Calculated properties

Calculations on SnSi3 (Cmcm) (-1.5% biaxial strain in the (100) plane) with DFT (PBEsol) (remark: doubtful) yield an energy relative to the unstrained cell of 3.845 meV/atom.
Calculations on GeO6SiSn (P312, #149) (-4.5% biaxial (0001) strain at constant perpendicular cell length) with DFT (PBEsol) yield an energy relative to the unstrained cell of 82.09 meV/atom and a mean in-plane stress, positive in tension of -33.52 GPa.
Calculations on In5Ga2Sb3As4 (R3m) (-2.4% uniaxial strain along [0001]) with hybrid DFT (HSE06) yield an energy relative to the unstrained cell of 4.786 meV/atom and a uniaxial stress, positive in tension of -2.162 GPa.
Calculations on Ba3In2O6 (I4/mmm, #139) (+4.5% shear, axes [110] and [001]) with DFT (PBEsol) yield an energy relative to the unstrained cell of 4.169 meV/atom and a shear stress of 1.742 GPa.
With r²SCAN+D3(BJ)-ATM, we obtain for Ca2S4Th (Cmmm, #65) (uniaxial strain ∥ [001]: -4.5%, transverse dimensions constant) an energy relative to the unstrained cell of 19.52 meV/atom and a uniaxial stress, positive in tension of -5.294 GPa.
Calculations on B2 AlPd (Pm-3m, #221) (ε_biax = -1.2% in the (001) plane) with DFT (r2SCAN) (remark: doubtful: the k-mesh, or the interpolation on it, may be too coarse) yield an energy relative to the unstrained cell of 0.673 meV/atom and a mean in-plane stress, positive in tension of -1.250 GPa.
With DFT (r2SCAN), we obtain for In2NP (P3m1, #156) (ε_biax = +1.5% in the (0001) plane) an energy relative to the unstrained cell of 4.133 meV/atom and a mean in-plane stress, positive in tension of 2.061 GPa.
With GFN1-xTB (tight binding), we obtain for β-N4Si3 (ε_biax = +1.5% in the (0001) plane) an energy relative to the unstrained cell of 6.453 meV/atom and a mean in-plane stress, positive in tension of 5.978 GPa.
With DFT (r2SCAN), we obtain for ordered Mg0.5Zn0.5O (P-4m2, #115) (-4.5% biaxial (001) strain at constant perpendicular cell length) an energy relative to the unstrained cell of 49.75 meV/atom and a mean in-plane stress, positive in tension of -16.04 GPa.
With DFT (r2SCAN), we obtain for O6PbTa2 (P4/mmm, #123) (uniaxial [001] strain of +1.5%) an energy relative to the unstrained cell of 2.935 meV/atom and a uniaxial stress, positive in tension of 4.372 GPa.
Calculations on Ba3B2Ti3O12 (P-62m) (-0.8% biaxial strain in the (0001) plane) with DFT (PBEsol) yield an energy relative to the unstrained cell of 1.455 meV/atom and a mean in-plane stress, positive in tension of -2.349 GPa.
Calculations on InSb (uniaxial [001] strain of +2.4%) with DFT (r2SCAN) yield an energy relative to the unstrained cell of 2.461 meV/atom and a uniaxial stress, positive in tension of 0.982 GPa.
Calculations on ordered Si0.5Sn0.5 (Imm2, #44) (uniaxial [001] strain of -3%) with GFN1-xTB (tight binding) yield an energy relative to the unstrained cell of 3.593 meV/atom and a uniaxial stress, positive in tension of -1.297 GPa.
With DFT (r2SCAN), we obtain for ordered Ge0.25Si0.75 (P-4m2, #115) (ε_biax = +0.75% in the (001) plane) an energy relative to the unstrained cell of 1.187 meV/atom and a mean in-plane stress, positive in tension of 1.299 GPa.
With MACE-MPA-0 (machine-learned potential), we obtain for Bi2SiO5 (Cmc21) (-0.5% biaxial strain in the (100) plane) an energy relative to the unstrained cell of 0.323 meV/atom and a mean in-plane stress, positive in tension of -0.716 GPa.
Calculations on LiAuH2 (R-3m) (-3% uniaxial strain along [11-20]) with vdW-DF2 yield an energy relative to the unstrained cell of 1.459 meV/atom and a uniaxial stress, positive in tension of -1.128 GPa.